At the PET-OMat-S (machine-learned potential) level, BAl<sub>3</sub>P<sub>3</sub>Sb [Amm2] shows a lowest optical phonon at the zone centre (negative if imaginary) of 85.05 cm⁻¹.
According to PET-OMat-S (machine-learned potential), ReRh<sub>2</sub> [Immm] has a lowest optical phonon at the zone centre (negative if imaginary) of 120.3 cm⁻¹.